DFT results

Crystal; Space group; Method; Result; measured
HfBeGe; P6₃/mmc, no. 194; r²SCAN; "mass per unit volume 9.85 g cm⁻³; energy relative to competing phases 7 meV/atom; cohesive energy (E_coh) 5.26 eV/atom; N(EF) 0.11 per eV per atom"; -
Na₂BaMg(PO₄)₂; P-3, no. 147; r²SCAN; "mass per unit volume 3.90 g cm⁻³; energy relative to competing phases -28 meV/atom; cohesive energy (E_coh) 5.34 eV/atom"; -
ZrPd₃; P6₃/mmc, no. 194; r²SCAN; "mass per unit volume 10.64 g cm⁻³; energy relative to competing phases 19 meV/atom; cohesive energy (E_coh) 5.32 eV/atom; N(EF) 0.37 per eV per atom"; -
In₂₇Bi₂₅O; P1, no. 1; r2SCAN+rVV10; "mass per unit volume 8.68 g cm⁻³; energy relative to competing phases 37 meV/atom; cohesive energy (E_coh) 2.66 eV/atom; N(EF) 0.25 per eV per atom"; -
KDySe₂; R-3m, no. 166; r2SCAN+rVV10; "mass per unit volume 5.26 g cm⁻³; energy relative to competing phases -199 meV/atom"; -
RhCuGa₂; P4₂22, no. 93; r2SCAN+rVV10; "mass per unit volume 9.54 g cm⁻³; energy relative to competing phases 50 meV/atom; cohesive energy (E_coh) 4.44 eV/atom; N(EF) 0.09 per eV per atom"; -
Na₂HgF₄; Fd-3m, no. 227; r2SCAN+rVV10; "mass per unit volume 5.21 g cm⁻³; energy relative to competing phases 59 meV/atom; cohesive energy (E_coh) 3.29 eV/atom"; -
Sr21B6N20; Pm; r²SCAN; "mass per unit volume 4.30 g cm⁻³; energy relative to competing phases 43 meV/atom; cohesive energy (E_coh) 4.65 eV/atom"; -
Li3B4N4; Immm; r2SCAN+rVV10; "mass per unit volume 2.10 g cm⁻³; cohesive energy (E_coh) 5.51 eV/atom; N(EF) 0.083 per eV per atom"; -
Ta8SeS; C2/m; r²SCAN; "mass per unit volume 13.85 g cm⁻³; energy relative to competing phases 29 meV/atom; cohesive energy (E_coh) 7.27 eV/atom; N(EF) 0.69 per eV per atom"; -
VO(AsO4); P4/n; r2SCAN+D4; "mass per unit volume 4.10 g cm⁻³; energy relative to competing phases 9 meV/atom"; -
Ti4CuAu3; P4mm; r²SCAN; "mass per unit volume 10.86 g cm⁻³; energy relative to competing phases 11 meV/atom; cohesive energy (E_coh) 4.50 eV/atom; N(EF) 0.51 per eV per atom"; -
Cu₂PdPt₂O₅; Cccm, no. 66; r²SCAN; "mass per unit volume 9.81 g cm⁻³; cohesive energy (E_coh) 4.38 eV/atom"; -
Mo₂PtN; P6₃/mmc, no. 194; r²SCAN; "mass per unit volume 13.10 g cm⁻³; energy relative to competing phases 150 meV/atom; cohesive energy (E_coh) 5.73 eV/atom; N(EF) 0.75 per eV per atom"; -
CuNb2O6; I222; r2SCAN+U; "mass per unit volume 5.36 g cm⁻³; energy relative to competing phases 26 meV/atom"; CuNb2O6 (phase not stated): density 5.6 g/cm³
Li₁₁Ti₅O₁₆; P-1, no. 2; r²SCAN; "mass per unit volume 3.36 g cm⁻³; energy relative to competing phases 21 meV/atom; cohesive energy (E_coh) 5.46 eV/atom"; -
MnCr7N16; P-6m2; r²SCAN; mass per unit volume 5.68 g cm⁻³; -
CdZn₄Se₅; I-4, no. 82; r2SCAN+rVV10; "mass per unit volume 5.43 g cm⁻³; energy relative to competing phases 5 meV/atom; cohesive energy (E_coh) 2.96 eV/atom"; -
La₃N₄H₃; I4mm, no. 107; r²SCAN; "mass per unit volume 5.36 g cm⁻³; cohesive energy (E_coh) 4.81 eV/atom"; -
Mg2C3; Pnnm; r²SCAN; "mass per unit volume 2.24 g cm⁻³; energy relative to competing phases 59 meV/atom; cohesive energy (E_coh) 5.19 eV/atom"; density 2.204 g/cm³ (X-ray)
Ni₅Pt₄; I4/mmm, no. 139; r²SCAN; "mass per unit volume 15.41 g cm⁻³; energy relative to competing phases 24 meV/atom; cohesive energy (E_coh) 5.21 eV/atom; N(EF) 1.22 per eV per atom"; -
Ru2Re3O12; Cmm2; r²SCAN; "mass per unit volume 8.58 g cm⁻³; energy relative to competing phases 90 meV/atom; cohesive energy (E_coh) 5.55 eV/atom; N(EF) 0.14 per eV per atom"; -
CsTa₆Si₆N₁₅F; P-6, no. 174; r²SCAN; "mass per unit volume 7.15 g cm⁻³; energy relative to competing phases 93 meV/atom; cohesive energy (E_coh) 6.46 eV/atom; N(EF) 0.23 per eV per atom"; -
CuGe₃Se₄; R-3m, no. 166; r2SCAN+rVV10; "mass per unit volume 5.31 g cm⁻³; energy relative to competing phases 86 meV/atom; cohesive energy (E_coh) 3.57 eV/atom; N(EF) 0.13 per eV per atom"; -